According to SCAN, Mg4TeSeS10 in P-1 has a density of states within about 0.4 eV of the Fermi level of 0.237 states/eV per atom.